Computed values

RPBE on rescaled r²SCAN geometries gives the bound I–vacancy pair, with the vacancy on the Ta site, in TaN [P-62m] (lowest-energy Ta site, I coordinated by 3 N and 1 Ta) (remark: not checked against measurements; the small cell strains the interstitial, raising its energy; includes the vacancy's move to another kind of site) a binding energy of interstitial iodine to the vacancy excluding ZPE (positive for attraction) of 6.88 eV and an E<sub>b</sub>(I–vacancy) for interstitial I (positive = bound, incl. r²SCAN ZPE) of 6.90 eV.
RPBE on rescaled r²SCAN geometries predicts that the bound I–vacancy pair, with the vacancy on the Si site, in TiSi<sub>2</sub> [Fddd] (I coordinated by 5 Ti and 9 Si) (remark: not checked against measurements; the small cell strains the interstitial, raising its energy) has a binding energy of interstitial iodine to the vacancy excluding ZPE (positive for attraction) of 4.52 eV and an E<sub>b</sub>(I–vacancy) for interstitial I (positive = bound, incl. r²SCAN ZPE) of 4.52 eV.